Compound & Symmetry & Functional & Formation energy from the elements [eV/atom] \\
\hline
Fe$_3$Co$_5$ & No. 229 & DFT-r2SCAN & -0.15 \\